First-principles data

| formula | case | method | remark | nuclear quadrupole interaction constant C_Q(¹¹⁵In) [MHz] | asymmetry parameter of the nuclear quadrupole interaction |
|---|---|---|---|---|---|
| InGaZnO4 in the amorphous state | In atom (with a share of the trapped electrons; neighbours O at 2.18, 2.32 and 2.46 Å; nearest metal Zn at 3.08 Å; 2.35 Å from the defect) at an O vacancy holding two H (charge 0; as one H on metal and a hydroxyl; the missing O was bonded to 3 In; nearest metals In at 2.0 Å, In at 2.1 Å, In at 2.3 Å, Zn at 3.0 Å and Zn at 3.2 Å) | r2SCAN meta-GGA | such values missed their lab check, which had only other elements; a learned potential made the glass; it may ionize in a larger cell; includes a lasting rearrangement of the glass | -300 | 0.47 |